Task: estimate the PBEsol result for Al₄PSb₂As (space group Pm).
Answer: calculated band gap 0.54 eV

Q: What does MS2 give for ZrNb3O8 (space group Pmm2) (remark: doubtful: a missing or small moment may come from starting with too little spin, or none)?
A: The calculated band gap is 0.00 eV.

Task: estimate the revPBE result for CoInO₃ (space group Pm-3m).
Answer: calculated band gap 0.00 eV

Q: What does GW (G₀W₀@PBE) give for rock-salt AgCl (biaxially strained by +3% in the (110) plane)?
A: The calculated band gap is 1.92 eV.
When unstrained AgCl (Fm-3m) is measured, the band gap is 3.25 eV (indirect).